transition-state theory on rev-vdW-DF2//r2SCAN+rVV10 predicts that the reaction O-[C4H12NSi]* + AlMe3 → O-AlMe2* + [C4H12NSi]Me (AlMe3 = trimethylaluminium) at a full inhibitor layer of bis(dimethylamino)dimethylsilane (bound by SiMe2(NMe2)2 + H* → SiC4H12N* + C2H7N; 2.1 per nm²), less one molecule per cell, on amorphous SiO2 with 4.1 OH per nm² (1.45 nm² cell, gas at 10 Pa) (remark: not checked against measurements; one patch of a glass that a learned potential made; the reference layer relaxed to a lower form; the slab has a lower form; with estimated vibrations) has a log10(net TOF / s⁻¹) at 150 °C, without competing reactions of -13.3, a log10(net TOF / s⁻¹) at 250 °C, without competing reactions of -10.8 and a log10(net TOF / s⁻¹) at 350 °C, without competing reactions of -9.1.